Calculated properties

compound & symmetry & system & theory & remark & result \\
\hline
Si2CO2 & - & Ga substituting for Si in a sheet, 1 in 8 & PBE+D3(BJ) & doubtful: it includes the strain energy of another functional's geometry & energy of substitution 3.1 eV \\
YLuO$_{3}$ & P6$_{3}$/mmc & (11$\bar{2}$0)-oriented surface, 7.3 Å film & AM05 & - & conduction band minimum below the vacuum level 1.3 eV \\
PtPdNi$_{2}$Ge$_{4}$ & Pm & - & BLYP & - & enthalpy of formation -0.2 eV atom⁻¹ \\
IrPtGeSi & Pmn2$_{1}$ & - & PBEsol & - & enthalpy of formation -0.6 eV atom⁻¹ \\
MnP-type IrSi & Pnma & - & WC & - & N(E) within ~0.2 eV of E$_{F}$ 0.370 states/eV per atom \\
YSc$_{4}$Al$_{3}$N$_{8}$ & Pm & - & PBEsol & - & harmonic mean of the directional hole effective masses 0.401 mₑ \\
Sn$_{2}$Ge$_{3}$Si$_{7}$ & P3m1 & - & GFN1-xTB (tight binding) & - & elastic tensor component C$_{44}$ 28.65 GPa; Poisson's ratio (Hill) 0.300; empirically predicted hardness H$_{V}$ 5.140 GPa \\
Bi$_{6}$TeSe$_{5}$ & P3m1 & sulfur at the selenium position (site 4 of 5), 1 in 15 & PBE+D3(BJ) & - & lattice constant a 4.242 angstrom; lattice constant c 22.84 angstrom; average nearest-neighbor distance at the 3-coordinate dopant site 2.759 angstrom; relative change in volume per atom -0.416 % \\
FeMoSi$_{2}$ & P2$_{1}$ & (100)-oriented surface, 9.3 Å film & PBEsol & - & mean distance to the closest neighbouring atom 2.343 angstrom; z$_{max}$ − z$_{min}$ of the slab's atomic positions 8.142 angstrom; minimum nearest-neighbour distance 2.253 angstrom \\
ZrO$_{2}$ & Pnma & neutral zirconium vacancy, 24-atom cell & PBEsol & doubtful & highest spin magnetic moment among all atomic sites 0.720 μ_B \\
LuNi$_{2}$B$_{2}$C & I4/mmm & (100)-oriented surface, 3.5 Å film & PBE & - & work function 4.5 eV \\
Ge$_{2}$N$_{2}$O & Cmc2$_{1}$ & (010)-oriented surface, 5.8 Å film & PBEsol & - & mean distance to the closest neighbouring atom 1.758 angstrom; z$_{max}$ − z$_{min}$ of the slab's atomic positions 4.331 angstrom; minimum nearest-neighbour distance 1.724 angstrom \\